At the HSE06 level, an N atom (bonded to 2 Si at 1.73 to 1.74 Å and 1 Ga at 1.88 Å; 0.0 Å from the defect's centre; 1.1 Å into the amorphous Si3N4 from the interface at the Ga face (0001) of GaN) at an N dangling bond (backed by two Si and one Ga) (charge -1; 1.1 Å into the amorphous Si3N4 from the interface at the Ga face (0001) of GaN) in a stack of Si$_3$N$_4$ on polar GaN surfaces (remark: one small model of the interface) shows a nitrogen partial atomic charge (IAO scheme, ground state) of -1.08 e.
According to HSE06, an N atom (bonded to 3 Al at 1.90 to 1.91 Å; 0.0 Å from the defect's centre; 1.3 Å into the Al0.25Ga0.75N from the interface at the N face (000-1) of Al0.25Ga0.75N) at an N dangling bond (backed by three Al) (charge 0; spin moment 1 μB; 1.3 Å into the Al0.25Ga0.75N from the interface at the N face (000-1) of Al0.25Ga0.75N) in a stack of (0001) Al$_{0.25}$Ga$_{0.75}$N capped with Al$_2$O$_3$ (remark: one small model of the interface; the glass has partly ordered) has a nitrogen partial atomic charge (IAO scheme, ground state) of -0.73 e.
At the HSE06 level, an N atom (bonded to 2 Si at 1.69 to 1.75 Å and 1 Al at 1.76 Å; bonded to the added Al; 3.0 Å into the amorphous Si3N4 from the interface) at a Si dangling bond (backed by three N) with Al in place of the Si (charge 0; 1.8 Å into the amorphous Si3N4 from the interface) in a stack of SiO$_2$ on the Si$_3$N$_4$ substrate (remark: one small model of the interface) shows a nitrogen partial atomic charge (IAO scheme, ground state) of -1.16 e.